{"formula": "monoclinic nitrosonium hexafluorophosphate", "sg": "P2₁", "xc": "r²SCAN+rVV10", "net spin moment [μB per atom]": 0.00}
{"formula": "cubic TaAg₃Te₄", "sg": "P-43m", "xc": "r²SCAN+rVV10", "net spin moment [μB per atom]": 0.00}
{"formula": "gamma-S", "sg": "P2/c", "xc": "HSE06+D3", "net spin moment [μB per atom]": 0.00}
{"formula": "rhombohedral Sn₂MgSrO₆", "sg": "R3", "xc": "r²SCAN", "net spin moment [μB per atom]": 0.00}